First-principles data

## B4 magnesium sulfide
TPSS results
average electron effective mass: 0.27 mₑ